Computed values

- Cs₂AgIBr₂ (Pnma): HSEsol net magnetic moment 0.00 μB per atom
- TmAgTe₂ (P-3m1): HSEsol (remark: 4f moments left out) net magnetic moment 0.00 μB per atom
- Cs₂TlLuF₆ (Fm-3m): DFT (r2SCAN) net magnetic moment 0.00 μB per atom
- LuHfF₇ (Imm2): DFT (r2SCAN) net magnetic moment 0.00 μB per atom
- ErPdPb (P-62m): DFT (PBE) (remark: 4f moments left out) net magnetic moment 0.00 μB per atom
- CaThN2 (I41/amd): hybrid DFT (HSE06) net magnetic moment 0.00 μB per atom
- Sr₂WO₅ (P2₁/m): DFT (r2SCAN) net magnetic moment 0.00 μB per atom
- Eu₂CoH₆Cl (R-3m): DFT (r2SCAN) net magnetic moment 1.40 μB per atom